## wurtzite GaN with 16.7% Mg and 16.7% Hf on the cation sublattice, film orientation (0001), +2% biaxial strain, single quasi-random Ga₃₂Mg₈Hf₈N₄₈ supercell, lowest unconstrained path located for switching 48 formula units
HSE06 on r²SCAN+rVV10 geometries results
computed bandgap (at the transition state): 2.68 eV

## ordered Hf₀.₅Zr₀.₅O₂ (Pc, No. 7), C_{O}–Sr_{Hf} complex, polar orthorhombic phase, Hf and Zr in alternate (001) planes, charge 0, at a 3-fold site of O, C1 symmetry, local vibrational mode: the only one
DFT-r2SCAN results
remark: its lab check passed, but had no case like this; the structure may be metastable in r2SCAN
harmonic frequency: 942 cm-1
vibrational frequency in the harmonic approximation with the defect's C labelled as ¹³C rather than ¹²C: 913 cm-1

## otherwise hydrogen-terminated Si(001) 2x1 surface, reaction SiH3Cl(g) → SiH2Cl* + H* (dissociative adsorption) at neighbouring atoms of two dimers in one row (bare Si and bare Si), 2.36 nm² supercell
r²SCAN+rVV10 results
remark: not checked against measurements
adsorption energy before reaction (negative if bound): -0.33 eV
reaction energy with the separated reactants as the zero of energy, to the product: -2.52 eV

## Si₂Cl₆ adsorbed on Si-terminated IrSi(011) (b < a < c) precovered with 7.6 Cl nm⁻², supercell area of 1.57 nm²
optB88-vdW//rev-vdW-DF2 results
remark: the same calculation in rev-vdW-DF2 missed its lab check on clean surfaces
energy of adsorption (negative = exothermic): -0.61 eV
coverage-induced change in adsorption energy from the clean surface (positive if weaker): 0.11 eV

## ferroelectric orthorhombic HfO₂, N_{O}–Sc_{Hf} complex, charge +1, spin 1/2, on the O site with 3 Hf at a mean 2.10 Å, about C1 symmetry, nucleus: O with 4 Hf at 2.12 to 2.29 Å, 2.5 Å from the atom with the most spin
DFT-HSE06 results
remark: the electron may be partly the host's own
principal component of A(¹⁷O) with the smallest absolute value: -3.71 MHz
¹⁷O A-tensor eigenvalue of intermediate magnitude: -3.79 MHz
principal component of A(¹⁷O) with the largest absolute value: -12.6 MHz
core spin-polarisation contribution to A_iso(¹⁷O): 2.05 MHz

## ordered Mg₀.₇₅Cd₀.₂₅Te (P4̄3m, No. 215), Al_{Mg} center, ordered alloy
DD-RSH-CAM results
remark: this method missed its lab check
highest thermodynamically stable charge state: 1 e
lowest thermodynamically stable charge state: -1 e

## reaction Co(acac)3* → Co(CH3C(O)CHC(CH2)O)(acac)2* + H* on Co/Si-terminated CoSi(100) precovered with 1.3 acac per nm², 1.56 nm² cell, acac: acetylacetonate
r²SCAN+rVV10//rev-vdW-DF2 results
remark: the same calculation in rev-vdW-DF2 missed its lab check on clean surfaces' barriers; any barrier to entering the layer is left out; the slab's lower magnetic state isn't used
saddle-point energy with respect to the gaseous reactant: -0.50 eV

## amorphous 1:3:6 indium-gallium-zinc oxide, O atom (bonded to 1 In, 1 Ga and 1 Zn; 3.30 Å from the defect) at an O vacancy holding one H (charge +1; as H on metal; the missing O was bonded to 4 Zn; nearest metals Zn at 1.8 Å, Zn at 2.1 Å, Zn at 2.7 Å, Zn at 2.8 Å and Ga at 3.5 Å)
HSE06 on r²SCAN geometries results
remark: such values missed their lab check; a learned potential made the glass
¹⁷O quadrupolar coupling constant C_Q: 5.29 MHz

## wurtzite AlN (P63mc), Tc on Al's site, net spin 4 μB at charge 0 and 5 μB at charge -1, in a metastable form at charge 0
DFT-r2SCAN results
remark: such barriers missed their lab check, and real ones can be far lower
classical barrier to electron trapping by the defect in charge state 0, from configuration-coordinate curves: 0.27 eV
Marcus barrier height for electron trapping at the defect with charge 0: 0.28 eV
non-radiative hole-capture barrier by Marcus theory, starting from charge state -1: 1.50 eV

## reaction in water of the HF₂⁻ anion with the silicon nitride model compound Si(OH)₃-NHSiH₃ to break the Si–N bond, 4 additional explicit H₂O, etchant at 1 mol L⁻¹, associative reaction path
r²SCAN-D4/SMD//B3LYP-D4 results
remark: this method missed its lab check
free energy of the pre-reaction complex with respect to the isolated reactants at 25 °C: 6.0 kJ/mol
Gibbs energy of activation for TS1 measured from the separated reactants (Si-F formation and H transfer, 25 °C): 36.9 kJ/mol
free energy of intermediate 1 (adduct) at 25 °C with respect to the separated reactants: 22.0 kJ/mol
TS2 free energy referenced to the free reactants (H-transfer step, T = 25 °C): 33.5 kJ/mol
ΔG(IM2) relative to isolated reactants (adduct, T = 25 °C): -3.7 kJ/mol
Gibbs free energy of TS3 (Si-N bond cleavage) relative to the separated reactants at 25 °C: -3.4 kJ/mol

## polar orthorhombic (Pca21) HfO₂ with Tm on 12.5% of the cation sites and compensating vacancies on 3.12% of the O sites, zero stress, single Hf₂₈Tm₄O₆₂ SQS, homogeneous polarization switching via the tetragonal phase
DFT-PBEsol results
remark: the same calculation in r2SCAN+rVV10 missed its lab check; real films switch at far lower fields
forward intrinsic coercive field (maximum-slope estimate from the switching path): 9.1 MV/cm
homogeneous-switching coercive field from the path's steepest slope, backward: 3.3 MV/cm

## amorphous oxide of In and Zn in the atomic ratio 1:2, O atom (bonded to 1 In and 3 Zn; 3.78 Å from the defect) at an O vacancy holding one H (charge -1; as H on metal; the missing O was bonded to 1 In and 3 Zn; nearest metals Zn at 1.9 Å, Zn at 2.1 Å, In at 2.3 Å, Zn at 2.4 Å and Zn at 2.8 Å)
DFT-r2SCAN results
remark: not checked against measurements; a learned potential made the glass; it may ionize in a larger cell; metals trap two of the electrons, and in HSE06 such forms are almost never as stable as charge +1; without the cell's charged background, about 0.2 eV higher per unit of positive charge; with the core hole its sign may differ
O 1s binding energy shift in the initial-state approximation, relative to the O mean in the pristine film: -0.30 eV
O 1s binding energy shift in the initial-state approximation, relative to the same atom without the defect: -0.36 eV

## reaction SiN(CH3)2* → N(CH3)2* + Si* on Ni/Si-terminated NiSi(010) (axes b < a < c)
rev-vdW-DF2 results
remark: this method missed its lab check
intrinsic activation energy of the surface step, from the adsorbed reactant: 0.25 eV

## N on O's site with added H near the interface of amorphous Al2O3 on amorphous InGaZnO4, 0.6 Å into the amorphous InGaZnO4 from interface 2
DFT-HSE06 results
remark: one site in one model; the passivant doesn't stay bonded at the defect
net spin moment, q = +2: 0.00 μB

## β-Si₃N₄(0001) terminated with 6.0 NH₂ and 6.0 NH groups per nm², reaction N-SiBr3* + NH3 → N-SiBr2(NH2)* + HBr (co-reactant's ligand exchange; following N-H* + SiBr4 → N-SiBr3* + HBr; the grafted Si is bonded to one NH of the surface), cell area 1.50 nm²
transition-state theory on rev-vdW-DF2//r²SCAN+rVV10 results
remark: r2SCAN+rVV10 missed its lab check on barriers; the products lie above the transition state
lg(r/s⁻¹) per vacant site for reaction from the gas phase at 100 °C and 1 Torr: -1.1
lg(r/s⁻¹) per vacant site for reaction from the gas phase at 200 °C and 1 Torr: -0.4
lg(r/s⁻¹) per vacant site for reaction from the gas phase at 300 °C and 1 Torr: 0.1
lg(r/s⁻¹) per vacant site for reaction from the gas phase at 400 °C and 1 Torr: 0.5
log_10 k(100 °C) for barrier crossing by the adsorbed reactant (k in s⁻¹): 7.0
log_10 k(200 °C) for barrier crossing by the adsorbed reactant (k in s⁻¹): 8.5

## gas-phase dissociative ionization e⁻ + GeH3(OtBu) → GeH3⁺ + OtBu + 2 e⁻
CCSD(T)//ωB97X-D3(BJ) results
remark: not checked against measurements
thermochemical threshold Eth(0 K): 11.81 eV

## Mo₃Al (Pm3̄n, No. 223), Pt_{Mo} center, Δμi ≤ 0 and vacancy E_f ≥ 0 as the only bounds on the rich limits, no limits from other compounds
PBEsol on r²SCAN geometries results
remark: not checked against measurements
dissolution energy of Pt from bulk Pt (Mo-rich): 0.34 eV
dissolution energy of Pt from bulk Pt (Al-rich): 0.02 eV

## baddeleyite (ZrO₂), Sr_{Zr}–Ta_{Zr} complex, charge -2, spin 1/2, about C1 symmetry, nucleus: Zr with 7 O at 2.06 to 2.27 Å, 3.42 Å from the atom with the most spin
PBEsol on HSE06 geometries results
site spin magnetisation (Voronoi-cell integration): 0.019 electrons

## alpha-quartz SiO₂, Mg_{Si}–Liᵢ complex, charge +1, spin 1, about C2 symmetry, nucleus: Li with 4 O at 1.89 to 2.04 Å and 1 Mg at 2.58 Å, part of the defect, 4.06 Å from the atom with the most spin
DFT-HSE06 results
remark: the ground state is unsure
⁷Li Fermi contact coupling A_iso: -0.17 MHz
⁷Li dipolar hyperfine coupling T (A∥ = a_iso + 2T): 0.31 MHz
quadrupole coupling constant χ(⁷Li): -0.15 MHz
site spin magnetisation (Voronoi-cell integration): 0.000 electrons

## gaseous MnEt(CO)4, name: tetracarbonyl(ethyl)manganese
ωB97X-D3(BJ) results
net Hirshfeld charge on the Mn atom: -0.02 e
Hirshfeld (stockholder) charge of the coordinated ethyl group: 0.00 e
minimum Hirshfeld charge on a single CO ligand: -0.04 e
Hirshfeld charge of the most positive CO ligand: 0.04 e

## amorphous oxide of In and Zn in the atomic ratio 1:1, O atom (bonded to 2 In and 2 Zn; 3.45 Å from the defect) at an O vacancy (charge +2; the missing O was bonded to 4 In; nearest metals In at 2.3 Å, In at 2.5 Å, In at 2.7 Å, In at 2.8 Å and Zn at 3.1 Å)
DFT-r2SCAN results
remark: not checked against measurements; a learned potential made the glass; includes a lasting rearrangement of the glass; without the cell's charged background, about 0.2 eV higher per unit of positive charge; with the core hole its sign may differ
O 1s binding energy shift in the initial-state approximation, relative to the O mean in the pristine film: 0.30 eV
O 1s binding energy shift in the initial-state approximation, relative to the same atom without the defect: 0.03 eV

## rocksalt-structured MgO/BeO superlattice with (111) interfaces, 1 and 1 cation planes in turn, stress-free, space group R3
r²SCAN+rVV10 results
remark: not checked against measurements; the rock-salt cell is probably only metastable; the structure is a saddle, not a minimum
normalised weight w_O at the valence band edge: 0.97
O contribution to the conduction band minimum: 0.48
Be contribution to the conduction band minimum: 0.32
Mg contribution to the conduction band minimum: 0.20

## MnCl₂(101̄4) slab, reaction Mn(OiPr)* + Cl* + iPrOH(g) → Mn(OiPr)2* + HCl(g) at a top Mn atom (originally bonded to 5 Cl), 1.58 nm² supercell
HSE06-D3(BJ)//r²SCAN+rVV10 results
remark: not checked against measurements
ΔE_uptake of the ligand: 0.57 eV

## cubic Sc₂O₃, Zrᵢ diffusion, path: the lowest for long-range travel, charge +4
DFT-r2SCAN results
remark: not checked against measurements
migration barrier: 2.69 eV
migration volume ΔVm = ∂Em/∂P: 8.2 Å^3
dE_m/dε for in-plane biaxial strain, (001) plane (ε > 0 in tension, min. over orientations): -194 meV/%
strain derivative of the migration barrier for biaxial strain in the (001) plane (tensile positive), maximum over orientations: -51 meV/%
lower limit over orientations of the slope of hopping barrier versus tensile strain, uniaxial loading along [110]: -88 meV/%
(∂Em/∂ε)_max over orientations, uniaxial stress along [110], tension positive: 2 meV/%

## gas-phase ion-pair formation e⁻ + PMe2(tBu) → PMe2⁻ + tBu⁺ + e⁻
B2GP-PLYP-D3(BJ)//ωB97X-D3(BJ) results
remark: not checked against measurements
thermochemical threshold Eth(0 K): 8.94 eV

## reaction SiCl* + H* → HCl* + Si* on Si-terminated tetragonal MoSi2(112) precovered with 14.5 O per nm², supercell area of 1.24 nm²
rev-vdW-DF2 results
remark: not checked against measurements; the surface itself rearranges; the layer rearranges into a higher form than its reference, and a lower one may exist; the layer has a lower arrangement that the search missed; may include a further rebuilding of the surface
energy of reaction with all species adsorbed separately: 1.62 eV

## the reaction Mo(N(CH3)2)4* → Mo(CH3NCH2)(N(CH3)2)3* + H* on Mo(321) precovered with 6.6 CO per nm², 1.67 nm² cell
RPBE//rev-vdW-DF2 results
saddle-point energy with respect to the gaseous reactant: 1.27 eV
ΔΔE_TS (covered − clean, each vs. gas phase): 1.65 eV

## amorphous oxide of In and Ga in the atomic ratio 1:5, 13 O atoms (those within 4 Å of the defect) at an O vacancy (charge 0; the missing O was bonded to 3 Ga; nearest metals Ga at 1.4 Å, Ga at 1.8 Å, Ga at 2.2 Å, Ga at 3.4 Å and Ga at 3.4 Å)
DFT-r2SCAN results
remark: not checked against measurements; a learned potential made the glass
mean O 1s binding energy shift in the initial-state approximation, relative to the same atoms without the defect: 0.09 eV

## Ge(111) with a monolayer of H (one on each outermost Ge atom), etch step (*Ge)3GeH + I(g) → (*Ge)3Ge• + HI(g) (I• taking H), cell area 1.25 nm²
HSE06-D3(BJ)//r²SCAN+rVV10 with a CCSD(T) cluster correction results
remark: not checked against measurements; without the halogen atom's spin-orbit coupling
net energy change from isolated reactants to isolated products: -0.13 eV

## NH₃* → NH₂* + H* on Al/Cu-terminated θ-CuAl₂(101)
RPBE//rev-vdW-DF2 results
intrinsic activation energy of the surface step, from the adsorbed reactant: 1.04 eV
saddle-point energy with respect to the gaseous reactant: 0.54 eV

## shorted capacitor of wurtzite Al0.67Sc0.33N (0001) on Pt(111) and under W-ended WN(0001), 8 cation planes thick, ordered alloy with zigzag chains of the rarer cation, fcc Pt and NiAs-type WN strained to fit the film, abrupt single-domain model
r²SCAN+rVV10 results
remark: not checked against measurements
lower principal strain of the bottom electrode to fit the film (positive if tensile): 1.3 %
higher principal strain of the bottom electrode to fit the film (positive if tensile): 1.8 %
lower principal strain of the top electrode to fit the film (positive if tensile): -0.3 %
higher principal strain of the top electrode to fit the film (positive if tensile): 0.2 %

## MoO2Cl2 adsorbed on bare tetragonal SrTiO3(001), TiO2-ended, coverage 0.83 per nm², intact
HSE06-D3//r²SCAN+rVV10 results
remark: not checked against measurements; the real surface's reconstruction is left out; at best metastable, as a reacted form is lower in r2SCAN+rVV10
adsorption energy, defined as E(adsorbate/surface) − E(surface) − E(free adsorbate): -3.09 eV